Simulation summary

Mo(110) with half a monolayer of O adsorbed at three-fold hollows in a (2×1) pattern, surface O atom (bonded to 3 Mo, and to Si of the adsorbate; 0.3 Å above the adsorbate-free surface's top heavy atom) beside reacted SiH2Cl2 (split into ClH2Si (on O) and Cl (on Mo)), coverage 0.89 per nm²
functional: r²SCAN+rVV10
remark: other products may be lower
shortest bond length O-Mo: 2.14 Å
longest bond length O-Mo: 2.25 Å
bond length O-Si (to the adsorbate): 1.66 Å